Simulation summary

Q: What does DFT (r2SCAN) give for CaYPd8B2 in P6/mmm?
A: The absorption cross section per unit volume of a small sphere in water from 400 to 700 nm is 18 μm²/μm³ and the absorption cross section per unit volume of a small sphere in water from 700 to 1350 nm is 4.6 μm²/μm³.

Task: estimate the DFT (r2SCAN) result for Ba2Rh5Ge4 in Fmmm.
Answer: bulk modulus B0 106 GPa

Q: What does r²SCAN+rVV10 give for C4H16Br6N2Sn in Pnnm?
A: The formation energy is -0.42 eV per atom.

Q: What does DFT (r2SCAN) give for Ca4MgGa in C2/c?
A: The unscreened Drude plasma energy is 2.89 eV, the minimum Drude plasma frequency over polarization directions is 2.04 eV, the lowest plasmon energy ħω_pl is 9.73 eV, the plasmonic FOM (−Re ε/Im ε) at 633 nm is 1.3, the fraction of incident sunlight absorbed by an opaque specimen is 30 % and the luminous transmittance of a 10 nm thick film is 53 %.

Q: What does DFT (r2SCAN) give for Bi2CmO4Cl in P4/mmm?
A: The valence-band separation Ev1 − Ev2 within the VBM spin channel is 0.68 eV.

Task: estimate the r²SCAN+rVV10 result for C21H48N3NaZn in P1.
Answer: per-atom electron population of the occupied H(1s) states 0.7 and centroid of the occupied H 1s PDOS (E_VBM = 0) -6.16 eV

Q: What does DFT (r2SCAN) give for CaAgZnIn in F-43m?
A: The CIELAB lightness L* is 89, the a* value is 1, the CIELAB b* (+ yellow, − blue) is 11 and the C* is 11.

Task: estimate the r²SCAN+rVV10 result for C4H8ClN5 in P-1.
Answer: electron effective mass for density of states calculations 3.4 m_e, conduction band effective density of states Nc at room temperature 1.5e+20 per cm³, splitting between the lowest and second-lowest conduction bands 0.18 eV, mh* 15 m_e, density of states effective mass of holes 13 m_e and Nv at room temperature 1.2e+21 per cm³